Computed values

TASK run on SiO2 on Si(001) under 1.5% biaxial tension, Si dangling bond (backed by three Si, a model of the Pb1 centre) near the interface, distance from interface 1 into the Si: 1.1 Å (remark: one site in one model; one charge is only metastable; the same calculation in HSE06 failed its lab check) finished: Fermi energy relative to the Si VBM at which charge states +1 and 0 are equally stable = -0.30 eV, Fermi energy relative to the Si VBM at which charge states 0 and -1 are equally stable = 0.82 eV
r²SCAN run on N dangling bond (back-bonded to two Si atoms) with added H near the Si2N2O/Si(001) interface, a-Si2N2O side of interface 1, d = 0.4 Å (remark: one site in one model; one charge is only metastable; a lower structure may be missing; its depth differs with its charge; the same calculation in HSE06 missed its lab check) finished: Fermi energy relative to the Si VBM at which charge states +2 and +1 are equally stable = -0.22 eV, Fermi energy relative to the Si VBM at which charge states +2 and 0 are equally stable = -0.44 eV